{"compound": "Mo(110), with half a layer of O in threefold hollows (2×1)", "system": "surface Mo atom (bonded to O and 10 Mo, and to N of the adsorbate; 1.1 Å below the adsorbate-free surface's top heavy atom) beside reacted SiH3(NMe2) (split into C2H8NSi (on Mo and O) and H (on Mo)), coverage 0.89 per nm²", "method": "RPBE ΔSCF on r²SCAN+rVV10 geometries", "remark": "its lab check passed, but had no case like this; other products may be lower", "Mo 3d5/2 core-level binding energy (CLBE, Fermi-level reference, aligned to one measured peak) [eV]": 227.86, "ΔE_B(Mo 3d5/2) relative to the substrate line [eV]": -0.04}